Computed values

compound; symmetry; functional; result; measured
Sc-Au compound ScAu3; Pmmn, no. 59; r2SCAN meta-GGA; "a-axis resistivity at 300 K 13 uOhm cm; ρ (I ∥ b) at 300 K 13 uOhm cm; c-axis resistivity at 300 K 20 uOhm cm"; -
Ni2ZrSb (nickel zirconium antimonide); P63/mmc, no. 194; r2SCAN meta-GGA; "a-axis resistivity at 300 K 43 uOhm cm; c-axis resistivity at 300 K 150 uOhm cm"; -
Nb3B4; Immm; r2SCAN meta-GGA; "a-axis resistivity at 300 K 8.1 uOhm cm; ρ (I ∥ b) at 300 K 11 uOhm cm; c-axis resistivity at 300 K 12 uOhm cm"; resistivity = 34 μΩ cm (298 K), resistivity = 33.5 μΩ cm (300 K)
Nb3GaC (niobium gallium carbide); Cmcm, no. 63; r2SCAN meta-GGA; "a-axis resistivity at 300 K 38 uOhm cm; ρ (I ∥ b) at 300 K 85 uOhm cm; c-axis resistivity at 300 K 44 uOhm cm"; -
YMg2Pd5; I4/mmm; r2SCAN meta-GGA; "a-axis resistivity at 300 K 9.7 uOhm cm; c-axis resistivity at 300 K 7.4 uOhm cm"; -
TaNbMn2; P4/mmm; PBEsol + SOC; "a-axis resistivity at 300 K 5.8 uOhm cm; c-axis resistivity at 300 K 5.9 uOhm cm"; -
Ta3W; Immm; PBEsol + SOC; "a-axis resistivity at 300 K 9.0 uOhm cm; ρ (I ∥ b) at 300 K 12 uOhm cm; c-axis resistivity at 300 K 17 uOhm cm"; -
TiTe4; P4/mcc; PBEsol + SOC; "a-axis resistivity at 300 K 54 uOhm cm; c-axis resistivity at 300 K 85 uOhm cm"; -
Y-Ru-Zn compound Y4Ru3Zn; P4/mmm, no. 123; r2SCAN meta-GGA; "a-axis resistivity at 300 K 17 uOhm cm; c-axis resistivity at 300 K 9.0 uOhm cm"; -
Ti4SiN2; Cmcm, no. 63; r2SCAN meta-GGA; "a-axis resistivity at 300 K 29 uOhm cm; ρ (I ∥ b) at 300 K 98 uOhm cm; c-axis resistivity at 300 K 55 uOhm cm"; -
LaRh3Si2 (lanthanum rhodium silicide); Imma, no. 74; r2SCAN meta-GGA; "a-axis resistivity at 300 K 13 uOhm cm; ρ (I ∥ b) at 300 K 22 uOhm cm; c-axis resistivity at 300 K 30 uOhm cm"; -
ThNi2B2C; I4/mmm, no. 139; r2SCAN meta-GGA; "a-axis resistivity at 300 K 24 uOhm cm; c-axis resistivity at 300 K 37 uOhm cm"; -
La-Mg-Pd compound LaMgPd; P-62m, no. 189; r2SCAN meta-GGA; "a-axis resistivity at 300 K 79 uOhm cm; c-axis resistivity at 300 K 48 uOhm cm"; -
ScZn2; P63/mmc; r2SCAN meta-GGA; "a-axis resistivity at 300 K 42 uOhm cm; c-axis resistivity at 300 K 70 uOhm cm"; -
Er2Rh3Si (erbium rhodium silicide); R-3m, no. 166; r2SCAN meta-GGA; "a-axis resistivity at 300 K 39 uOhm cm; c-axis resistivity at 300 K 15 uOhm cm"; -
SrRh2Sn2; P4/nmm; PBEsol + SOC; "a-axis resistivity at 300 K 29 uOhm cm; c-axis resistivity at 300 K 88 uOhm cm"; -